Simulation summary

formula, space group, functional, result, experiment
CaNb3O6, Immm, HSE06 hybrid DFT, computed least direct gap 0.49 eV; computed band gap with spin-orbit coupling 0.47 eV, -
MgAl2SnAs4, "I-42m, No. 121", HSEsol, computed least direct gap 1.97 eV; computed band gap with spin-orbit coupling 1.78 eV; density 4.19 g/cm³; energy above competing phases 12 meV/atom, -
cadmoindite (cadmium indium sulfide), -, HSE06 hybrid DFT, computed least direct gap 2.43 eV; computed band gap with spin-orbit coupling 2.29 eV, "smallest direct gap = 2.5 eV (300 K, reflectivity), band gap = 2.2 eV (spinel, 298 K, indirect)"
Sb2SiTe4, "R-3m, No. 166", HSE06 hybrid DFT, computed least direct gap 0.24 eV, -
Gd2AsO5, "P4/n, No. 85", HSE06 hybrid DFT, computed least direct gap 4.37 eV, -
Ca3Al2O6, R-3m, HSE06 hybrid DFT, computed least direct gap 4.77 eV; density 2.96 g/cm³; energy above competing phases 89 meV/atom, Ca3Al2O6 (Pa-3): density = 3 g/cm³ (specific gravity)
SbP3O9, "Cc, No. 9", HSE06 hybrid DFT, computed least direct gap 6.12 eV; computed band gap with spin-orbit coupling 5.97 eV, -
La4Ga2O9 cuspidine, -, HSE06 hybrid DFT, computed least direct gap 5.37 eV; computed band gap with spin-orbit coupling 5.36 eV; density 5.70 g/cm³; energy above competing phases -20 meV/atom, -
mercury(I) monofluorophosphate (Hg2PO3F), "Ibam, No. 72", HSE06 hybrid DFT, computed least direct gap 2.74 eV, -
SrCa3Sn4O12, Pm, HSE06 hybrid DFT, computed least direct gap 4.14 eV; density 5.78 g/cm³; energy above competing phases 8 meV/atom, -
β-GeS2, P21/c, HSE06 hybrid DFT, computed least direct gap 3.47 eV, -
thallium(III) selenide (Tl2Se3), "C2/c, No. 15", optB86b-vdW, computed least direct gap 0.71 eV, -
Ga2Si2O7, "P21/c, No. 14", HSE06 hybrid DFT, computed least direct gap 5.92 eV; computed band gap with spin-orbit coupling 5.89 eV, -
BaAl4O7, "Pnma, No. 62", HSE06 hybrid DFT, computed least direct gap 6.13 eV; computed band gap with spin-orbit coupling 6.03 eV, -
Sr3La2Ge3O12, Ia-3d, r2SCAN meta-GGA, computed least direct gap 3.49 eV, -
Li2Sr2Si5O13, "P-1, No. 2", r2SCAN meta-GGA, computed least direct gap 5.28 eV, -